We ran harmonic transition-state theory on optB88-vdW//rev-vdW-DF2 on the reaction Mo((CH3)3CN)2(N(CH3)2)2* → Mo((CH3)3CN)2(CH3NCH2)(N(CH3)2)* + H* on Mo(110) precovered with 9.1 O per nm² (1.75 nm² cell) (remark: the same calculation in rev-vdW-DF2 missed its lab check on clean surfaces' barriers; the layer rearranges into a higher form than its reference, and a lower one may exist; the barrier may be too high, as the path starts above the reactants' lowest state; may be too fast, as any rise to the separated fragments isn't counted) and found that its log10 of the forward rate constant in s⁻¹ at 200 °C is 8.0, its log10 of the forward rate constant in s⁻¹ at 300 °C is 8.9 and its log10 of the forward rate constant in s⁻¹ at 400 °C is 9.5.

When the surface reaction CH2CCHCH(ads) + O(ads) → CHCHCCH(ads) + OH(ads) on Rh(111) is calculated with harmonic transition-state theory on r2SCAN+rVV10//rev-vdW-DF2 (remark: the same calculation in rev-vdW-DF2 missed its lab check on barriers; the slab's lower magnetic state isn't used), the log10 of the forward rate constant in site⁻¹ s⁻¹ at 200 °C and unit coverages is -1.8, the log10 of the forward rate constant in site⁻¹ s⁻¹ at 300 °C and unit coverages is 0.9, the log10 of the forward rate constant in site⁻¹ s⁻¹ at 400 °C and unit coverages is 2.7 and the log10 of the reverse reaction rate per site in s⁻¹ at unit coverages and 300 °C is 2.2.

We ran harmonic transition-state theory on RPBE//rev-vdW-DF2 on H elimination from cyclo[CH2CHCHCHCHCH]* to give C6H6* and H* on the (10-11) facet of Ru (remark: the saddle is mainly another motion than the bond's breaking) and found that its log10 of the forward rate constant in s⁻¹ at 200 °C is 8.5, its log10 of the forward rate constant in s⁻¹ at 300 °C is 9.2, its log10 of the forward rate constant in s⁻¹ at 400 °C is 9.6 and its log10 of the reverse reaction rate per site in s⁻¹ at unit coverages and 300 °C is 3.1.